According to r2SCAN, Rh2CaSrN2 in P-4m2, no. 115 has an enthalpy of formation of -0.7 eV per atom.
At the r2SCAN level, NdBC in P212121, no. 19 shows an enthalpy of formation of -0.5 eV per atom.
At the r²SCAN+U level, BiMnTeO6 in P21/c shows an average electron effective mass of 3.20 m_e.
At the r2SCAN level, LaOF in F-43m shows a calculated band gap of 5.3 eV.